Crystal, Symmetry, Case, Theory, Remark, Result
α-GaN, -, "osmium replacing gallium, net magnetization 0 μB (q = +1), 1 μB (q = 0)", HSE06 + one-dimensional multiphonon theory, "other routes probably dominate; such values missed their lab check badly, and real capture can be far faster", "electron capture cross section by direct multiphonon emission at 300 K for the defect in charge state +1 4.3e-15 cm²; electron capture cross section by direct multiphonon emission at 150 K for the defect in charge state +1 7.1e-15 cm²; electron capture cross section by direct multiphonon emission at 450 K for the defect in charge state +1 3.1e-15 cm²; C_n (300 K, direct multiphonon capture, defect charge q = +1 before capture) 1.1e-07 cm³/s; thermal activation energy of σ_n near 300 K, electron capture at q = +1 -0.02 eV"
NO adsorbed on the clean C54 TiSi2(001) surface, -, "non-dissociative adsorption, θ = 0.64 nm⁻²", rev-vdW-DF2, "the thin slab distorts; the surface is metastable, as it has a lower form; at best metastable, as a reacted form is lower in r2SCAN+rVV10", shortest O_ads–Ti_surf bond distance 1.94 Å
wurtzite GaN with Ca on 8.33% of the cation sites and Ti on 8.33% of the cation sites, -, "stress-free, one quasi-random Ga40Ca4Ti4N48 cell, uniform polarization reversal through the layered hexagonal structure", r2SCAN+rVV10, not checked against measurements, "polarization switching barrier 350.2 meV per formula unit; energy of the switched state relative to the initial state, with the dopant sites unchanged 9.0 meV per formula unit; P_s along c (ΔP/2) 127.7 μC/cm²"
isolated system of one neutral sodium atom and one neutral rhenium atom, -, "zero of energy at infinitely separated atoms, lowest electronic state obtained", scalar-relativistic ωB97M-V, "not checked against measurements; lacks spin-orbit coupling, which matters here", potential energy of interaction with the atoms 1.5 Å apart 13.11 eV; potential energy of interaction with the atoms 1.6 Å apart 9.315 eV; potential energy of interaction with the atoms 1.8 Å apart 4.861 eV; potential energy of interaction with the atoms 2 Å apart 2.414 eV; potential energy of interaction with the atoms 2.2 Å apart 1.134 eV; potential energy of interaction with the atoms 2.4 Å apart 0.491 eV
beta-Si3N4, -, "osmium replacing silicon, net magnetization 1 μB (q = +1), 0 μB (q = 0)", DD-r2SCAN, such values missed their lab check, "vertical emission energy for radiative capture of an electron by the defect in charge state +1 4.22 eV; E_abs for electron photoemission to the conduction band from q = 0 (vertical) 5.62 eV; E_em for hole capture at q = 0 (vertical, if radiative) 1.33 eV; vertical photoionization energy for hole emission from charge state +1 2.74 eV"
[PbF(H2O)3]⁺(aq) = [PbF(OH)(H2O)2](aq) + H⁺(aq), -, -, ωB97M-V/C-PCM//B3LYP-D4 with no outer waters and a literature proton hydration energy, the same calculation in ωB97M-V/SMD missed its lab check, negative base-10 logarithm of the acid dissociation constant at 25 °C 4.0
"interstitial H near the Si0.75Ge0.25/Si(001) heterointerface, Si0.75Ge0.25 coherent with the Si substrate", -, "4.1 Å into the Si from interface 1, bonded to 2 Si at charge +1, bonded to 1 Si at charge -1, Fermi level at the VBM of Si0.75Ge0.25, against H2 molecules", HISS, one site in one model; its depth differs with its charge; not checked against measurements, defect formation energy E_f for q = +1 0.97 eV
4H-SiC, -, "titanium replacing carbon, at the 2b Wyckoff position with 4 Si nearest neighbours, average distance 1.88 Å", DD-RSH-CAM, -, "shortest Ti–C bond length, q = +3 2.11 Å; distance of the Ti atom from the lattice site, charge +3 1.64 Å; shortest Ti–C bond length, q = +2 2.12 Å; distance of the Ti atom from the lattice site, charge +2 1.54 Å; shortest Ti–C bond length, q = +1 2.18 Å; distance of the Ti atom from the lattice site, charge +1 1.48 Å"
monoclinic HfO2(001) on amorphous SiO2, -, Hf atom (bonded to 6 O at 1.88 to 2.73 Å; 2.6 Å from the defect's centre; 0.7 Å into the monoclinic HfO2 from the interface) at an O vacancy (charge +2; 2.6 Å into the monoclinic HfO2 from the interface) in a stack, HSE06 ΔSCF, atoms' shifts narrowly missed their lab check; one small model of the interface; the frozen core made Hf's shifts 21% too large in test molecules, Hf 4f BE shift vs. the same atom without the defect 0.67 eV
cubic C, Fd-3m, "boron interstitial, 1E20 defects/cc, defect charge +1, free-carrier scattering off", PBEsol (partly with r2SCAN force constants) + T-matrix and Boltzmann transport, "the same calculation in r2SCAN missed its lab check on dopants that give free carriers; from a small supercell, whose images affect the defect strongly", phonon thermal conductivity at 300 K including only the defect's force-constant perturbation and not its mass 574 W/(m·K)
rhombohedral InP3, R-3m, DFT-r2SCAN optimised crystal structure, r2SCAN + Boltzmann transport with a constant mean free path, not checked against measurements, "orbital MR (B ⊥ I, Bλ = 100 T nm, three-axis average) 2.4 %; orbital MR (B ⊥ I, Bλ = 1000 T nm, three-axis average) 83 %; longitudinal orbital magnetoresistance Δρ/ρ at Bℓ = 100 T nm, averaged over three axes 0.86 %; longitudinal orbital magnetoresistance Δρ/ρ at Bℓ = 1000 T nm, averaged over three axes 13 %"
gas-phase electron-impact dissociative ionization e + OsH4 → OsH3⁺ + H + 2e, -, -, ωB97M-V//ωB97X-D3(BJ), not checked against measurements, thermochemical threshold at 0 K 11.37 eV